{"compound": "CdSn2I6", "space_group": "C2/m", "system": "sheet, 2 layers", "method": "PET-OMAD-S+D3(BJ) (machine-learned potential)", "cleaving energy [J/m²]": 0.33}
{"compound": "monoclinic iridium tin sulfide (IrSnS4)", "space_group": "P2/m, no. 10", "system": "freestanding sheet, 2-layer-thick film", "method": "rVV10", "cleaving energy [J/m²]": 0.47}
{"compound": "AlOCl", "space_group": "Pca21", "system": "sheet, 2 layers", "method": "HSE06+D3", "cleaving energy [J/m²]": 0.12}
{"compound": "trigonal MnS2O6F2", "space_group": "P-3, no. 147", "system": "freestanding sheet, 3-layer-thick film", "method": "rVV10", "cleaving energy [J/m²]": 0.21}
{"compound": "rhombohedral SrS2O6", "space_group": "R3, no. 146", "system": "freestanding sheet, layer count 1", "method": "HSE06+D3", "cleaving energy [J/m²]": 0.09}
{"compound": "Zr2Sn3S7Se3", "space_group": "Cm", "system": "sheet, 1 layer", "method": "MACE-MPA-0+D3(BJ) (machine-learned potential)", "cleaving energy [J/m²]": 0.40}
{"compound": "monoclinic MoTa2S5Se", "space_group": "Cm, no. 8", "system": "freestanding sheet, layer count 1", "method": "r2SCAN+D3(BJ)", "cleaving energy [J/m²]": 0.47}
{"compound": "Cu2MoBr6", "space_group": "R-3", "system": "sheet, 1 layer", "method": "r2SCAN+D3(BJ)", "cleaving energy [J/m²]": 0.29}
{"compound": "HfTiSe4", "space_group": "C2/m", "system": "sheet, 2 layers", "method": "optPBE-vdW", "cleaving energy [J/m²]": 0.34}
{"compound": "triclinic CuC4NH3I", "space_group": "P-1, no. 2", "system": "freestanding sheet, layer count 1", "method": "HSE06+D3", "cleaving energy [J/m²]": 0.21}
{"compound": "monoclinic SbSeO", "space_group": "C2, no. 5", "system": "freestanding sheet, 2-layer-thick film", "method": "MACE-MPA-0+D3(BJ) (machine-learned potential)", "remark": "doubtful", "cleaving energy [J/m²]": 0.61}
{"compound": "monoclinic lithium thallium chloride (LiTlCl4)", "space_group": "C2/m, no. 12", "system": "freestanding sheet, 3-layer-thick film", "method": "MACE-MPA-0+D3(BJ) (machine-learned potential)", "cleaving energy [J/m²]": 0.18}
{"compound": "Sb2STe2", "space_group": "R-3m", "system": "sheet, 2 layers", "method": "HSE06+D3", "cleaving energy [J/m²]": 0.25}
{"compound": "monoclinic ordered Zr0.5Ti0.5I2", "space_group": "Cm, no. 8", "system": "freestanding sheet, 3-layer-thick film", "method": "MACE-MPA-0+D3(BJ) (machine-learned potential)", "cleaving energy [J/m²]": 0.33}
{"compound": "Ga2SeS", "space_group": "R3m", "system": "sheet, 3 layers", "method": "MACE-MPA-0+D3(BJ) (machine-learned potential)", "cleaving energy [J/m²]": 0.33}
{"compound": "rhombohedral Sn3TeSe8", "space_group": "R-3m, no. 166", "system": "freestanding sheet, layer count 1", "method": "rVV10", "cleaving energy [J/m²]": 0.36}